DFT results

formula, system, functional, tensile surface stress averaged over directions [N/m]
B1 CaTe(100) slab, "outermost layer CaTe, subsurface CaTe", r2SCAN+rVV10, 0.8